Within r²SCAN, tetragonal B1 La1 Pt1 Rh2 (P4/mmm) is found to have a density of states within about 0.2 eV of the Fermi energy of 0.173 states/eV per atom.
monoclinic C3 Mo2 Ti2 (C2/m) was studied in optB86b-vdW, where its density of states within about 0.2 eV of the Fermi energy equals 0.384 states/eV per atom.
Within LDA, cubic Co4 Nb1 Ni1 (F-43m) (on the lattice of NbIrCo4) is found to have a density of states within about 0.2 eV of the Fermi energy of 1.849 states/eV per atom, a DOS spin polarization near E_F of -67.42 % and a maximum site-projected spin moment of 1.087 Bohr magnetons.
Mg2ZrN2 (P-3m1) was studied in LDA (VWN), where its density of states within about 0.2 eV of the Fermi energy equals 0.249 states/eV per atom.
Within HSE06, rhombohedral Cu1 In4 S1 Sb4 (R3m) (on the lattice of CdIn4Sb4S) is found to have a density of states within about 0.2 eV of the Fermi energy of 0.450 states/eV per atom.
Within HSE06, Mn2B (I4/mcm) (+1% biaxial strain in the (100) plane) is found to have a density of states within about 0.2 eV of the Fermi energy of 0.482 states/eV per atom, a total energy per atom referenced to zero strain of 3.334 meV atom⁻¹ and an avg. in-plane stress (+ = tension) of 6.275 GPa.
Within HISS, cubic Ag1 In2 (Fm-3m) is found to have a density of states within about 0.2 eV of the Fermi energy of 0.308 states/eV per atom and an average v_F of 15.21 10⁵ m/s.
tetragonal Ac1 Ag1 H1 P1 (P4/nmm) (+3.6% shear strain between [100] and [001]) was studied in PBEsol, where its density of states within about 0.2 eV of the Fermi energy equals 0.028 states/eV per atom, its total energy per atom referenced to zero strain equals 4.518 meV atom⁻¹ and its shear stress τ equals 2.220 GPa.
Within LDA (VWN), Ti4InN2S (P-6m2) is found to have a density of states within about 0.2 eV of the Fermi energy of 0.527 states/eV per atom.
Within BLYP, B32 lithium aluminide is found to have a density of states within about 0.2 eV of the Fermi energy of 0.179 states/eV per atom and an average v_F of 5.158 10⁵ m/s.
Experimentally, unstrained V2O3 (R-3c) has an ordered moment of 1.2 μB (for V). Within PBEsol, corundum vanadium trioxide (-3% biaxial strain in the (10-10) plane) is found to have a density of states within about 0.2 eV of the Fermi energy of 0.410 states/eV per atom, a DOS spin polarization near E_F of 41.40 %, a maximum site-projected spin moment of 0.829 Bohr magnetons, a total energy per atom referenced to zero strain of 20.76 meV atom⁻¹ and an avg. in-plane stress (+ = tension) of -10.98 GPa.
Within HSE12, tetragonal Cu1 Mg2 Zr1 (P4/mmm) is found to have a density of states within about 0.2 eV of the Fermi energy of 0.578 states/eV per atom and an average v_F of 6.006 10⁵ m/s.
Within PBEsol, tetragonal Ag1 Ti1 Zr1 (I4mm) (+1% uniaxial strain along [100]) is found to have a density of states within about 0.2 eV of the Fermi energy of 0.693 states/eV per atom, an average v_F of 3.274 10⁵ m/s, a total energy per atom referenced to zero strain of 0.467 meV atom⁻¹ and a σ (uniaxial, tension positive) of 0.984 GPa.
Within rSCAN, elemental ruthenium (Ru) is found to have a density of states within about 0.2 eV of the Fermi energy of 0.770 states/eV per atom and an average v_F of 6.772 10⁵ m/s.
Experiment gives RhMn (tetragonal CuAu (L1_0) type, P4/mmm) an ordered moment of 2.3 μB (for Mn, 77 K, neutron diffraction). CsCl-type RhMn was studied in LDA, where its density of states within about 0.2 eV of the Fermi energy equals 0.834 states/eV per atom, its average v_F equals 3.934 10⁵ m/s, its DOS spin polarization near E_F equals 73.30 % and its maximum site-projected spin moment equals 3.319 Bohr magnetons.
Within AM05, tetragonal Al1 Ba1 Sr2 (P4mm) is found to have a density of states within about 0.2 eV of the Fermi energy of 0.901 states/eV per atom and an average v_F of 2.923 10⁵ m/s.
Pd3In (Pm-3m) was studied in mBEEF, where its density of states within about 0.2 eV of the Fermi energy equals 0.782 states/eV per atom and its average v_F equals 3.693 10⁵ m/s.
rhombohedral Pt1 Te1 (R-3m) (+0.8% biaxial strain in the (0001) plane) was studied in HISS, where its density of states within about 0.2 eV of the Fermi energy equals 0.370 states/eV per atom and its average v_F equals 9.670 10⁵ m/s.
tetragonal Pt1 Rh2 Sc1 (P4/mmm) was studied in HSE06, where its density of states within about 0.2 eV of the Fermi energy equals 0.571 states/eV per atom, its average v_F equals 6.052 10⁵ m/s, its G_VRH equals 114.0 GPa, its E_Hill equals 290.4 GPa, its elastic stiffness c11 equals 325.6 GPa and its elastic stiffness c12 equals 150.7 GPa.
Within AM05, cubic Au1 La1 Y1 Zn1 (F-43m) is found to have a density of states within about 0.2 eV of the Fermi energy of 0.873 states/eV per atom and an average v_F of 4.020 10⁵ m/s.
Within r²SCAN+rVV10, MoFe2ScN (P4/mmm) (on the lattice of MoFe2GaN) is found to have a density of states within about 0.2 eV of the Fermi energy of 0.506 states/eV per atom, a DOS spin polarization near E_F of -73.64 % and a maximum site-projected spin moment of 2.234 Bohr magnetons.
BaP2 (I41/amd) was studied in AM05 (remark: doubtful), where its density of states within about 0.2 eV of the Fermi energy equals 0.317 states/eV per atom.
tetragonal Cd4 Pb1 Se1 Te4 (I4/mmm) was studied in SCAN, where its density of states within about 0.2 eV of the Fermi energy equals 0.316 states/eV per atom.
trigonal In4 P1 Sb3 (P3m1) was studied in PBEsol, where its density of states within about 0.2 eV of the Fermi energy equals 0.056 states/eV per atom, its G_VRH equals 21.05 GPa, its E_Hill equals 54.86 GPa, its elastic stiffness c11 equals 75.46 GPa, its elastic stiffness c12 equals 35.11 GPa and its elastic stiffness c13 equals 26.38 GPa.
BaRu2Sb2 (I4/mmm) was studied in PBEsol, where its density of states within about 0.2 eV of the Fermi energy equals 0.389 states/eV per atom, its unscreened plasma energy averaged over polarisation directions equals 2.958 eV, its in-plane Drude plasma frequency equals 2.510 eV, its bare c-axis plasma frequency ω_p,c equals 3.695 eV, its ρ_0λ averaged over transport directions equals 29.79 10⁻¹⁶ Ω m² and its ρ_0λ within the basal plane equals 36.23 10⁻¹⁶ Ω m².
Within LAK, hexagonal Cu1 Ga3 Mg3 Pd2 (P-62m) is found to have a density of states within about 0.2 eV of the Fermi energy of 0.329 states/eV per atom.
tetragonal Mg1 Pd5 Se1 (P4/mmm) was studied in optB86b-vdW, where its density of states within about 0.2 eV of the Fermi energy equals 0.306 states/eV per atom.
rhombohedral Ge2 La2 Se1 (R-3m) (+1.5% shear strain between [0001] and [11-20]) was studied in PBEsol, where its density of states within about 0.2 eV of the Fermi energy equals 0.366 states/eV per atom, its total energy per atom referenced to zero strain equals 0.895 meV atom⁻¹ and its shear stress τ equals 0.764 GPa.
AgSn3 (R-3m) was studied in HSE06, where its density of states within about 0.2 eV of the Fermi energy equals 0.462 states/eV per atom and its average v_F equals 11.01 10⁵ m/s.
Within r²SCAN+D3(BJ), trigonal S2 Sn1 Te2 Zr1 (P3m1) (-0.75% uniaxial strain along [11-20]) is found to have a density of states within about 0.2 eV of the Fermi energy of 0.166 states/eV per atom, a total energy per atom referenced to zero strain of 0.358 meV atom⁻¹ and a σ (uniaxial, tension positive) of -0.475 GPa.
tetragonal Cu1 Rh2 (I4/mmm) was studied in PBEsol, where its density of states within about 0.2 eV of the Fermi energy equals 1.395 states/eV per atom, its average v_F equals 3.250 10⁵ m/s, its unscreened plasma energy averaged over polarisation directions equals 6.233 eV, its in-plane Drude plasma frequency equals 6.213 eV, its bare c-axis plasma frequency ω_p,c equals 6.271 eV and its ρ_0λ averaged over transport directions equals 5.188 10⁻¹⁶ Ω m².
Within r²SCAN+D3(BJ)-ATM, Sc3Cu2Zn (P4/mmm) (+1% uniaxial strain along [110], other dimensions held) is found to have a density of states within about 0.2 eV of the Fermi energy of 0.625 states/eV per atom, a total energy per atom referenced to zero strain of 0.912 meV atom⁻¹ and a σ (uniaxial, tension positive) of 1.605 GPa.